Task: estimate the r2SCAN result for an O atom (bonded to 3 In and 1 Zn; 2.95 Å from the defect) at interstitial H (charge +1; as a hydroxyl; nearest metals Zn at 2.5 Å, Ga at 2.7 Å, In at 2.8 Å, Zn at 2.9 Å and Zn at 3.0 Å) in amorphous InGaZnO4 of low density (5.53 g/cm³) (remark: such values missed their lab check; a learned potential made the glass).
Answer: ¹⁷O quadrupole coupling constant (C_Q) -2.72 MHz and electric-field-gradient (EFG) asymmetry η 0.67